First-principles data

formula; symmetry; case; theory; remark; energy of formation [eV]
trigonal Cd3S2Se; No. 157; neutral vacancy on the Se sublattice, 36-atom cell, chemical potentials of the pure elements; GGA-PBEsol; -; 2.60
face-centered cubic palladium; -; neutral H interstitial, 27-atom cell, chemical potentials of the pure elements; PBE+D2; doubtful: it includes the strain energy of another functional's geometry; -0.11
Ti6BSi2; P-62m; neutral Ti vacancy (11-fold site), 27-atom cell, from the pure elements; GGA-PBE; -; 3.64
SnPt2S3Se3; -; neutral vacancy on the Se sublattice (site 3 of 3) in a sheet, 27-atom cell, chemical potentials of the pure elements; r²SCAN; -; 2.09